According to RPBE at r²SCAN's lattice, interstitial O next to interstitial O in monoclinic HfO2 (P21/c) (charge -2, C1 symmetry) has a bond length O-O (at the defect) of 1.450 Å.
According to RPBE at r²SCAN's lattice, an O interstitial (O$_\text{i}$) in alpha-Al$_2$O$_3$ (charge 0, C2 symmetry) has a bond length O-O (at the defect) of 1.479 Å.